Simulation summary

At the HSE06-D3(BJ)//r2SCAN+rVV10 level, the reaction O-H* + O-Al(NMe2)2* → (O)2Al(NMe2)* + HNMe2 (later ligand exchange; following O-H* + Al(NMe2)3 → O-Al(NMe2)2* + HNMe2; the grafted Al is bonded to one O and one OH of the surface) on amorphous SiO2 with 4.1 OH per nm² (1.45 nm² cell) (remark: r2SCAN+rVV10 missed its lab check on barriers; may be largely strain; one patch of a glass that a learned potential made; the path ends above the lowest product, and the step's own rise may be far lower) shows an overall barrier (largest rise from any state to a later one, desorption included) of 1.86 eV.